First-principles data

BaCu2In3 (space group P6/mmm)
functional: r2SCAN
abs. cross section per particle volume (small sphere in water, 400–700 nm): 20 μm²/μm³
abs. cross section per particle volume (small sphere in water, 700–1350 nm): 3.6 μm²/μm³

Ca2PtCu3Al4 (space group P-4m2)
functional: r2SCAN
ε_2^inter(0.5 eV): 113
ε_2^inter(0.75 eV): 70
ε_2^inter(1 eV): 34
ε_2^inter(1.25 eV): 23
ε_2^inter(1.5 eV): 14
ε_2^inter(2 eV): 12

Ca3PtP2 (space group Pnma)
functional: r2SCAN
VB1–VB2 splitting: 0.00 eV

Sr2Mg2Al15 (space group R-3m)
functional: r2SCAN
R at λ = 450 nm: 79 %
R at λ = 550 nm: 78 %
R at λ = 633 nm: 78 %
R at λ = 650 nm: 78 %

Y5O4F7 (space group Aea2)
functional: r2SCAN
conduction-band effective mass: 2.30 m_e

Mg8Pt2In (space group C2/m)
functional: r2SCAN
ε_2^inter(0.5 eV): 113
ε_2^inter(0.75 eV): 65
ε_2^inter(1 eV): 39
ε_2^inter(1.25 eV): 31
ε_2^inter(1.5 eV): 30
ε_2^inter(2 eV): 18

Sr2Ca3As3 (space group P63/mcm)
functional: r2SCAN+rVV10
net magnetic moment μ: 0.12 μB/atom

Hf2ZrCo (space group P4/mmm)
functional: r2SCAN
Fermi-level DOS including spin-orbit effects: 0.80 per eV per atom
cohesive energy per atom with spin-orbit coupling (SOC): 5.74 eV per atom

Ti3NbCo (space group C2/m)
functional: r2SCAN
Ti 3d PDOS at E_F (states/eV/Ti atom): 1.03
Nb 4d PDOS at E_F (states/eV/Nb atom): 0.82
Co 3d PDOS at E_F (states/eV/Co atom): 0.32

CoMnFe(PO4)3 (space group Pm)
functional: r2SCAN+U
Co 3d orbital occupancy per atom: 6.8
Co 3d-band center vs. VBM (occupied states): -5.26 eV
Mn 3d orbital occupancy per atom: 4.9
Mn 3d-band center vs. VBM (occupied states): -3.55 eV
Fe 3d orbital occupancy per atom: 5.6
Fe 3d-band center vs. VBM (occupied states): -6.15 eV

NbGe2 (space group Fddd)
functional: r2SCAN
abs. cross section per particle volume (small sphere in water, 400–700 nm): 9.2 μm²/μm³
abs. cross section per particle volume (small sphere in water, 700–1350 nm): 3.2 μm²/μm³

CsCrV2O7 (space group P2/c)
functional: r2SCAN+U
magnitude of e²qQ/h at the Cr site: 11.9 MHz
frequency of the uppermost Cr NQR line: 6.59 MHz
V_zz(V): -3.96 ×10²¹ V/m²
asymmetry parameter η of the V EFG tensor: 0.42
magnitude of e²qQ/h at the V site: 4.97 MHz
frequency of the uppermost V NQR line: 1.05 MHz